Calculated properties

[r2SCAN+rVV10] freestanding ZrO2 membrane with (111) faces and 5 cation layers, derived from the monoclinic P21/c polymorph, peroxide-type oxygen adsorption on both sides, 1 O per side per 49 Å² cell (remark: not checked against measurements): diagonal component of the surface stress tensor along the 7.33 Å cell edge (tension positive) = 2.12 N/m, surface stress σs perpendicular to the 7.33 Å cell vector (negative if compressive) = 3.61 N/m, magnitude of the surface shear stress along the 7.33 Å cell edge = 0.41 N/m